Computed values

ωB97X-D3(BJ) run on TS for gas-phase activation of HCl by IrH(PF₃)₃ via oxidative addition to form IrH₂Cl(PF₃)₃, singlet path finished: interatomic distance R(Cl-H) of the cleaving bond = 1.51 Å, Cl-H Mayer bond order (breaking bond) = 0.54, incipient Ir–Cl bond distance = 2.55 Å, Ir–Cl Mayer bond order (forming bond) = 0.41, incipient Ir–H bond distance = 1.77 Å, Ir–H Mayer bond order (forming bond) = 0.35